formula, space group, system, theory, remark, result
MgZnIn, P-62m, on the lattice of MgZnAl, DFT-HSE06, -, density of electronic states g(E) within roughly 0.2 eV on either side of the Fermi level 0.306 states/eV per atom
ordered LaYP₀.₅Sb₀.₅Bi, P2/m, -, DFT-r2SCAN, -, shortest La–X distance (X in the first shell) 3.039 angstrom; longest La bond length in the first coordination shell 3.267 angstrom
Pb4S3Se, C2/m, -, DFT-PBEsol, -, calculated band-gap energy 0.19 eV
Re₂MoS₄SeTe, Cm, -, vdW-DF, doubtful: it includes the strain energy of another functional's geometry, formation enthalpy -0.44 eV per atom
ordered Mg₀.₂Hg₀.₈Te, R3m, -, PET-MAD-S 1.6 (machine-learned potential), without LO-TO splitting, highest Γ-point phonon frequency 261 cm-1
CoGa₂Se₄, I4̄2m, "+1.5% equibiaxial strain in (001), other strain components zero", DFT-PBEsol, -, total magnetic moment per atom 0.00 μB per atom
ScBr₂Cl, C2/m, -, HSE06+BSE, -, binding energy E_bind of the lowest momentum-direct exciton 1.139 eV; excitation energy of the lowest-lying bright excitonic state 3.328 eV; real part of the complex refractive index at 589 nm with excitonic effects 2.110
Mg₃BeN₂O, P4/mmm, -, rMGGAC, -, electron effective mass 0.29 mₑ